First-principles data

Q: What does DFT-PBE give for a nanosheet of GeSe (remark: without LO-TO splitting)?
A: The highest-frequency Γ mode without LO–TO splitting is 237 cm^-1.

Task: estimate the r2SCAN+D4 result for TlGaSSe (P6̄m2, No. 187).
Answer: me* 0.09 m₀

Q: What does DFT-PBE give for Ni2Al3 (P-3m1) (on the lattice of Pt2Al3)?
A: The ρλ figure of merit for c-axis transport is 19.79 10⁻¹⁶ Ω m².

Q: What does DFT-PBE give for ordered Sn₀.₇₅Ge₀.₂₅ (P4̄m2, No. 115) (biaxially strained by -1.6% in the (001) plane)?
A: The atomic volume is 32.8 A^3/atom.

Q: What does PET-MAD-S 1.6 (machine-learned potential) give for ZrIn₃ (Pm3̄m, No. 221)?
A: The atomic volume is 22.4 A^3/atom.

As measured, AlAs (F-43m) has a shear modulus of 42.4 GPa and a Young's modulus of 116 GPa. As measured, AlAs (zincblende, F-43m) has a Poisson's ratio of 0.3.
Task: estimate the DFT (r2SCAN) result for NiAs-type AlAs (P6₃/mmc, No. 194).
Answer: DOS within ~0.2 eV of EF 0.156 states/eV per atom, avg. Fermi velocity vF 7.050 10⁵ m/s, Hill-averaged shear modulus GH 38.53 GPa, Young's modulus (Voigt–Reuss–Hill average) 101.6 GPa, energy relative to the Pa3̄ phase 139.4 meV per atom and Poisson's ratio νH in the Hill approximation 0.319

As measured, LiFeO2 (tetragonal, I41/amd) has an ordered moment of 4.5 μB (for Fe, 77 K).
Q: What does HSE03 give for LiFeO₂ (R3̄m, No. 166)?
A: The maximum site-projected spin moment is 0.915 μ_B.

Task: estimate the PET-MAD-S 1.6 (machine-learned potential) result for Ti₂TaNbRu₄ (P4/mmm, No. 123) (biaxially strained by +0.8% in the (001) plane).
Answer: strain energy 1.565 meV per atom and mean in-plane normal stress in the tension-positive convention 2.080 GPa